Formula	Space group	System	Functional	Remark	Isotropic ⁹¹Zr hyperfine coupling a [MHz]
monoclinic zirconium oxide	P21/c, no. 14	oxygen vacancy, charge +1, spin 1/2, on the O site with 3 Zr at a mean 2.09 Å, about C1 symmetry, nucleus: Zr with 6 O at 2.04 to 2.26 Å, with the most spin	r2SCAN on HSE06 geometries	hardly checked against measurements for such a metal; much of the isotropic part may be the PAW potential's error; the isotropic part is numerically unsure by about 3 MHz; the orbital term is left out, and may be large; the isotropic part lacks core polarization; in a test radical the isotropic part was over 25% off the all-electron value	-71.6
HfZrO4	Pc	interstitial H next to interstitial O, polar orthorhombic phase, Hf and Zr in alternate (001) planes, charge 0, spin 1/2, about C1 symmetry, nucleus: Zr with 7 O at 2.10 to 2.24 Å, 3.6 Å from the atom with the most spin	PBEsol on HSE06 geometries	this charge is never the stable one; the isotropic part is numerically unsure by about 3 MHz; the isotropic part lacks core polarization	7.20